DFT results

crystal & symmetry & system & method & remark & conduction band minimum below the vacuum level [eV] \\
\hline
(011)-oriented orthorhombic potassium metaarsenate surface & #19 & terminated by KO over KO and O, from the bulk band edges & r²SCAN & - & 2.29 \\
Mn2SnS4 & Cmmm & (110) surface, ending in half a plane of Mn over 2 S, from the bulk band edges & r²SCAN & - & 3.94 \\
(100)-oriented orthorhombic Al$_2$SiO$_4$F$_2$ surface & #62 & terminated by a half layer of O$_2$F$_4$ over 2 Al, from the bulk band edges & HSE06 & - & 3.41 \\
Cu3AsS4 & Pmn21 & (010) surface, ending in CuAsS2 over Cu2S2, from the bulk band edges & r²SCAN & - & 5.37 \\
(101)-oriented orthorhombic TlBaVO$_4$ surface & #62 & terminated by 2 O over Tl, from the bulk band edges & HSE06 & - & 1.77 \\
(11$\bar{2}$0)-oriented rhombohedral Sc$_6$MoO$_{12}$ surface & #148 & terminated by Sc over O, O, Sc and O, from the bulk band edges & r²SCAN & - & 2.44 \\
(010)-oriented monoclinic Y$_2$AlCrO$_6$ surface & #14 & terminated by 2 O over Y, from the bulk band edges & r2SCAN+U & - & 2.13 \\
(01$\bar{1}$)-oriented triclinic K$_3$NS$_2$O$_6$·H$_2$O surface & #2 & terminated by O over 2 O, from the bulk band edges & r²SCAN & - & 0.34 \\
LaBiO4 & C2/c & (021) surface, ending in half a plane of O over O, half a plane of O and O, from the bulk band edges & r²SCAN & - & 4.96 \\
(0001)-oriented rhombohedral TlTmTe$_2$ surface & #166 & terminated by a half layer of Tl over Te, from the bulk band edges & HSE06 & 4f levels left out & 2.26 \\
(001)-oriented CaTi2O4-type magnesium aluminum oxide surface & - & terminated by MgO over O, from the bulk band edges & r²SCAN & - & 0.50 \\
(101)-oriented tetragonal Ti$_3$Ni$_4$Sb$_4$ surface & #121 & terminated by a half layer of Sb over Ni, from the bulk band edges & r²SCAN & - & 3.97 \\
(110)-oriented tetragonal HfTi$_2$Pd$_4$Sb$_4$ surface & #121 & terminated by HfPd$_2$Sb$_2$ over Pd, from the bulk band edges & HSE06 & - & 3.92 \\
CaCrF6 & R-3 & (01-12) surface, ending in F over 2 F, from the bulk band edges & HSE06 & - & 6.86 \\
(101)-oriented tetragonal Ba$_3$Fe$_2$O$_6$ surface & #139 & terminated by FeO over O, from the bulk band edges & r2SCAN+U & - & 2.43 \\
(100)-oriented monoclinic Sr$_3$ZnCoO$_6$ surface & #15 & terminated by O over Sr, from the bulk band edges & r2SCAN+U & - & 3.74 \\
(001)-oriented tetragonal Cu$_4$CdZnSn$_2$S$_8$ surface & #111 & terminated by a half layer of Cu over 2 S and ZnSn, from the bulk band edges & r²SCAN & - & 4.61 \\
(011)-oriented orthorhombic cobalt monogermanide surface & #62 & terminated by Ge over Co, from the bulk band edges & HSE06 & - & 3.38 \\
TmP5 & P21/m & (10-1) surface, ending in 2 P over TmP2, from the bulk band edges & HSE06 & 4f levels left out & 5.44 \\
Ca₃AsBr₃ (100) & Pm-3m, no. 221 & Ca₂AsBr termination above CaBr₂, from the bulk band edges & r2SCAN+rVV10 & - & 2.37 \\
(001)-oriented monoclinic Cu$_3$GaAl$_2$Se$_6$ surface & #5 & terminated by CuGaSe$_2$ over CuAlSe$_2$ and CuAlSe$_2$, from the bulk band edges & HSE06 & - & 3.85 \\
(310)-oriented triclinic In$_4$Sn$_3$O$_{12}$ surface & #1 & terminated by SnO$_3$ over In$_3$Sn$_2$O$_6$, from the bulk band edges & HSE06 & - & 4.78 \\
(010)-oriented gadolinium orthoaluminate perovskite surface & - & terminated by a half layer of GdO over O, from the bulk band edges & HSE06 & - & -1.79 \\
(120)-oriented orthorhombic Cu$_2$MnGeS$_4$ surface & #31 & terminated by CuS over MnS and S, from the bulk band edges & HSE06 & - & 3.65 \\
(01$\bar{1}$1)-oriented trigonal Ba$_5$V$_5$O$_{14}$ surface & #164 & terminated by Ba over O, from the bulk band edges & r²SCAN & - & 1.79 \\
NaH3Se2O6 & P21/c & (10-1) surface, ending in H (out of HO) over O, O (out of HO), O, NaHSe2, O and HO, from the bulk band edges & r²SCAN & - & 2.59 \\
(01$\bar{1}$8)-oriented rhombohedral InAlAs$_2$ surface & #160 & terminated by As over InAlAs, from the bulk band edges & HSE06 & - & 3.95 \\
(001)-oriented monoclinic SrGa$_2$As$_2$ surface & #10 & terminated by Ga over As and Sr, from the bulk band edges & r²SCAN & - & 2.93 \\
åkermanite (dicalcium magnesium disilicate) & - & (100) face, terminated by O over Ca, from the bulk band edges & r²SCAN & - & 2.45 \\
(010)-oriented monoclinic zirconium titanate surface & #13 & terminated by 2 O over Zr, from the bulk band edges & r²SCAN & - & 4.69 \\
(10$\bar{1}$4)-oriented rhombohedral trilead diarsenate surface & #166 & terminated by O over 2 O, As and Pb, from the bulk band edges & HSE06 & - & 3.62 \\
spinel MgSc2Se4 & Fd-3m & (111) surface, ending in half a plane of Sc over Mg, from the bulk band edges & HSE06 & - & 3.67 \\